First-principles data

* CaIr4Ga4 in I4/mmm: r2SCAN meta-GGA V/N 16.2 Å³ per atom
* Ce3SiCl2 in Immm: r2SCAN meta-GGA formation energy -1.52 eV per atom
* RbZnScF6 in F-43m: r2SCAN meta-GGA net magnetic moment μ 0.00 μB per atom
* Tl2AgSbS4 in Cc: r2SCAN+rVV10 net magnetic moment μ 0.00 μB per atom
* AgFeCl6 in P-1: r2SCAN+rVV10 highest magnetic moment on any atom 3.96 μ_B, spontaneous magnetization 0.00 T, min(E_non-FM) − EFM -14 meV per magnetic atom
* TiV4O6 in P-31m: r2SCAN+U volumetric mass density 5.16 g/cm^3, energy above the lowest-energy combination of other phases 61 meV/atom
* Sn5Sb2Te6Se2 in P-3m1, gap: HSE06, wavelength: 589, thickness: 500: an independent-particle absorption spectrum (r2SCAN+rVV10, shifted to HSE06's gap) theoretical absorption onset relative to the band gap 0.16 eV, polarization anisotropy of the absorption onset 0.03 eV, linear absorption coefficient at a wavelength of 589 nm 115.20 per μm, photovoltaic efficiency limit for an absorber thickness of 500 nm 4.2 %, RI at 589 nm 4.55, birefringence (λ = 589 nm) 0.230
* MgHfO2 in P63/mmc: r2SCAN meta-GGA G-modulus 148 GPa, Young's modulus of elasticity 355 GPa